When Zr$_6$SeS$_3$ (No. 38) is calculated with r2SCAN+D3(BJ), the maximum phonon frequency at Γ (simulation cell) is 314.2 1/cm and the enthalpy of mixing ΔH$_{mix}$ from the I4/mmm end members Zr$_3$Se$_2$ and Zr$_3$S$_2$ is 12.60 meV atom⁻¹.
When CrB-type CoY is calculated with MACE-MPA-0 (machine-learned potential), the maximum phonon frequency at Γ (simulation cell) is 311.7 1/cm.
We ran HISS on rhombohedral NiF$_3$ (No. 167) (remark: doubtful: the run may have ended in a false, metastable or unconverged electronic or spin state) and found that its maximum phonon frequency at Γ (simulation cell) is 706.6 1/cm.
When zinc-blende MgSe (F-43m) is calculated with DFT-PBEsol, the maximum phonon frequency at Γ (simulation cell) is 270.7 1/cm.